## PtLa2Si2 in C2/m, No. 12
r²SCAN results
ρ × λ (worst axis): 36.6 ×10⁻¹⁶ Ω m²
spin polarization of the current: 11 %